DFT results

* amorphous Si3N4, surface groups: 4.3 NH2/nm² + 4.3 NH/nm², MoCl5 adsorbed on a full inhibitor layer of octylphosphonic acid (bound by OctPO3H2 + NH2* → PC8H18O3* + NH3; 4.3 per nm²), less one molecule per cell,, slab cell with a surface area of 1.16 nm²: r2SCAN+rVV10 (remark: one patch of a glass that a learned potential made; the reference layer relaxed to a lower form; the slab has a lower form) closest Mo···H contact, Mo of the molecule to H of an inhibitor 3.01 Å, Δz of the precursor's Mo from the undisturbed layer's top heavy atom, positive above it -1.5 Å, q_Bader of the adsorbed molecule -0.02 e
* clean Mo(110), bis(cyclopentadienyl)dihydridomolybdenum adsorbed on a full inhibitor layer of bis(dimethylamino)dimethylsilane (bound by SiMe2(NMe2)2 → SiC6H17N2* + ½ H2; 2.0 per nm²), slab cell with a surface area of 1.54 nm²: r2SCAN+rVV10 closest Mo···H contact, Mo of the molecule to H of an inhibitor 3.35 Å, Δz of the precursor's Mo from the undisturbed layer's top heavy atom, positive above it 1.7 Å, q_Bader of the adsorbed molecule 0.01 e